DFT results

Al₃BeMg₂ (P6₃/mmc)
functional: r2SCAN meta-GGA
density: 2.30 g/cc
E_coh per atom: 2.96 eV atom⁻¹
total density of states (TDOS) at E_F: 0.394 per eV per atom

NbTaAg₂O₆ (R3)
functional: r2SCAN meta-GGA
density: 7.98 g/cc
formation energy ΔE_cp relative to the most competing phases: 10 meV/atom
E_coh per atom: 5.87 eV atom⁻¹

Mg₃Rb₂Cs₂Br₄Cl₆ (Cmce)
functional: r2SCAN meta-GGA
density: 3.30 g/cc
formation energy ΔE_cp relative to the most competing phases: 8 meV/atom
E_coh per atom: 3.36 eV atom⁻¹

Ga₆GeAs₄Se₅ (C2)
functional: r2SCAN+rVV10
density: 5.10 g/cc
E_coh per atom: 3.48 eV atom⁻¹

Mn5Si3-type Y₅Si₃
functional: r2SCAN meta-GGA
density: 4.43 g/cc
formation energy ΔE_cp relative to the most competing phases: -54 meV/atom
E_coh per atom: 5.11 eV atom⁻¹
total density of states (TDOS) at E_F: 0.51 per eV per atom
experiment: density 4.56 g/cm³ (X-ray)

MoBO₃ (P6₃/m)
functional: r2SCAN+U
density: 4.39 g/cc
formation energy ΔE_cp relative to the most competing phases: 139 meV/atom

Hf3TiO8 (P-1)
functional: r2SCAN meta-GGA
density: 8.84 g/cc
formation energy ΔE_cp relative to the most competing phases: 27 meV/atom
E_coh per atom: 7.53 eV atom⁻¹

Dy6ZnTiO12 (Cm)
functional: r2SCAN meta-GGA
density: 7.99 g/cc
formation energy ΔE_cp relative to the most competing phases: 26 meV/atom

TlYCdTe3 (Cmcm)
functional: r2SCAN meta-GGA
density: 6.45 g/cc
formation energy ΔE_cp relative to the most competing phases: 39 meV/atom
E_coh per atom: 3.34 eV atom⁻¹

Pt₃Ir₂P₁₀ (P2₁/c)
functional: r2SCAN meta-GGA
density: 9.17 g/cc
formation energy ΔE_cp relative to the most competing phases: 13 meV/atom
E_coh per atom: 5.14 eV atom⁻¹

ZnGeO₃ (zinc metagermanate) (Pnma)
functional: r2SCAN meta-GGA
density: 6.67 g/cc
formation energy ΔE_cp relative to the most competing phases: 100 meV/atom
E_coh per atom: 4.45 eV atom⁻¹

wolframite-type MnMoO4 (P2/c)
functional: r2SCAN meta-GGA
density: 5.32 g/cc
formation energy ΔE_cp relative to the most competing phases: -58 meV/atom
E_coh per atom: 5.53 eV atom⁻¹
experiment: MnMoO4 (α, C2/m): density 4.05 g/cm³ (297 K, pycnometry)

MoO₂ (molybdenum(IV) oxide) (P6₃/mmc)
functional: r2SCAN+rVV10
density: 6.32 g/cc
formation energy ΔE_cp relative to the most competing phases: 85 meV/atom
E_coh per atom: 5.97 eV atom⁻¹
experiment: MoO2 (P21/c): density 6470 kg/m³ (298 K); MoO2 (monoclinic, P21/c): cohesive energy 5.9898 eV per atom (0 K)

TiNi₇CuLi₂O₁₁ (P1)
functional: r2SCAN meta-GGA
density: 6.00 g/cc
formation energy ΔE_cp relative to the most competing phases: 37 meV/atom
E_coh per atom: 4.99 eV atom⁻¹

Cu7Be6 (I4/mmm)
functional: r2SCAN meta-GGA
density: 6.57 g/cc
formation energy ΔE_cp relative to the most competing phases: 3 meV/atom
E_coh per atom: 3.95 eV atom⁻¹
total density of states (TDOS) at E_F: 0.24 per eV per atom

Li₂Si₁₃C₁₃ (P3m1)
functional: DFT (PBEsol)
density: 3.00 g/cc
formation energy ΔE_cp relative to the most competing phases: 24 meV/atom

CoErH₆ (R-3m)
functional: r2SCAN meta-GGA
density: 6.52 g/cc
formation energy ΔE_cp relative to the most competing phases: 66 meV/atom

CoNi (Pmma)
functional: r2SCAN meta-GGA
density: 9.19 g/cc
formation energy ΔE_cp relative to the most competing phases: -9 meV/atom
E_coh per atom: 4.71 eV atom⁻¹
total density of states (TDOS) at E_F: 0.55 per eV per atom

BaTa₂O₆ (barium metatantalate) (P4/mmm)
functional: r2SCAN meta-GGA
density: 7.77 g/cc
formation energy ΔE_cp relative to the most competing phases: 56 meV/atom
E_coh per atom: 7.12 eV atom⁻¹
experiment: BaTa2O6 (hexagonal, P6/mmm): density 7.65 g/cm³ (experimental density)

SnLaPb₂TlSe₅ (R3m)
functional: r2SCAN meta-GGA
density: 6.89 g/cc
formation energy ΔE_cp relative to the most competing phases: 24 meV/atom
E_coh per atom: 3.76 eV atom⁻¹

NbTi₂FeO₈ (Amm2)
functional: r2SCAN+U
density: 4.77 g/cc
formation energy ΔE_cp relative to the most competing phases: 23 meV/atom

CuRhO2 (Pmna)
functional: r2SCAN+U
density: 7.14 g/cc
formation energy ΔE_cp relative to the most competing phases: 209 meV/atom
total density of states (TDOS) at E_F: 0.43 per eV per atom

alpha-MnTe (P63/mmc)
functional: r2SCAN+U
density: 5.97 g/cc
formation energy ΔE_cp relative to the most competing phases: 49 meV/atom
experiment: density 6 g/cm³ (hexagonal, 298 K)

r-BS (R-3m)
functional: optB86b-vdW
density: 2.60 g/cc
formation energy ΔE_cp relative to the most competing phases: -62 meV/atom